First-principles data

Within r2SCAN meta-GGA, NaCu<sub>4</sub>S<sub>4</sub> (R-3m, rhombohedral) is found to have a heat of formation of -0.5 eV per atom.
Within DFT (PBE), UIrSn (P-62m, hexagonal) is found to have a heat of formation of -0.4 eV per atom.
Cs<sub>2</sub>CdI<sub>4</sub> (I-42m, tetragonal) was studied in r2SCAN+rVV10, where its heat of formation equals -1.3 eV per atom.
CdSrO2 (R-3m) was studied in r2SCAN meta-GGA, where its heat of formation equals -2.1 eV per atom.
SmOF (P63mc) was studied in vdW-DF-cx, where its heat of formation equals -3.8 eV per atom.
YbNiGe (Pnma) was studied in r2SCAN meta-GGA, where its heat of formation equals -0.7 eV per atom.
Within r2SCAN meta-GGA, Ba6NiZnSn (Immm) is found to have a heat of formation of -0.2 eV per atom.
Rb<sub>2</sub>PdBi<sub>2</sub> (Cmcm, orthorhombic) was studied in r2SCAN+rVV10, where its heat of formation equals -0.5 eV per atom.
VSO<sub>4</sub>·H<sub>2</sub>O (C2/c, monoclinic) was studied in r2SCAN meta-GGA, where its heat of formation equals -1.6 eV per atom.
Within HSEsol, Cs<sub>2</sub>Ba<sub>3</sub>GeCl<sub>4</sub> (Cmmm, orthorhombic) is found to have a heat of formation of -1.7 eV per atom.
Within DFT (PBE), NaScS<sub>2</sub> (R-3m, rhombohedral) is found to have a heat of formation of -1.8 eV per atom.
Rb<sub>2</sub>Mn<sub>3</sub>S<sub>4</sub> (P1, triclinic) was studied in r2SCAN+rVV10, where its heat of formation equals -1.3 eV per atom.